{"compound": "Rb3Li3Zn3TeS5", "space_group": "Imm2, orthorhombic", "system": "substitutional P on the S site", "method": "r2SCAN+rVV10, against HSE06's band edges", "dopant acceptor level above the VBM [eV]": 0.69, "min(E_T − E_V, E_C − E_T) for the deepest defect level [eV]": 0.69}
{"compound": "barium platinum titanium oxide (Ba2PtTiO6)", "space_group": "Fm-3m, cubic", "system": "substitutional K on the Ba site", "method": "r2SCAN+rVV10, against HSE06's band edges", "dopant acceptor level above the VBM [eV]": 0.28, "min(E_T − E_V, E_C − E_T) for the deepest defect level [eV]": 0.28}